Formula; Space group; Functional; Result
Zr2AlSb3; P-4m2; HSE06 with spin-orbit coupling; "HSE06 band gap reduction due to spin-orbit coupling 0.00 eV; band gap calculated using HSE06 without spin–orbit coupling 0.00 eV"
tetragonal CuLuSb₂; P4/nmm, #129; HSE06 with spin-orbit coupling; "HSE06 band gap reduction due to spin-orbit coupling 0.00 eV; band gap calculated using HSE06 without spin–orbit coupling 0.00 eV"
cubic Ga₈SbAs₇; F4̄3m, #216; HSE06 with spin-orbit coupling; HSE06 band gap reduction due to spin-orbit coupling 0.15 eV